First-principles data

According to r2SCAN+rVV10, La4C2S (space group R-3m, no. 166) has a mean Bader basin volume (La) of 28.2 Å³, a mean Bader basin volume (C) of 20.4 Å³ and a mean Bader basin volume (S) of 26.8 Å³.

According to DFT (r2SCAN), Cd2Ba (space group Imma, no. 74) has a width of hyperbolic range of 0.00 eV and a mean interband ε2 from 800 to 2500 nm of 35.